First-principles data

Compound  Functional  Remark  Reaction enthalpy ΔH_r at T = 298 K [kJ/mol]
the gas-phase reaction GaCl2(NHtBu) → GaCl2(NH2) + Me2C=CH2  r2SCAN-D4//PBE0-D3(BJ)  not checked against measurements  63.0
gas-phase reaction InCl2(NMe2) → InHCl2 + MeN=CH2  r2SCAN-D4//PBE0-D3(BJ)  not checked against measurements  95.9